DFT (PBE) predicts that Ga₄SbP₃ (#215) (remark: doubtful: it includes the strain energy of another functional's geometry) has a ΔE_mix vs. F4̄3m GaSb and F4̄3m GaP of 54.21 meV atom⁻¹.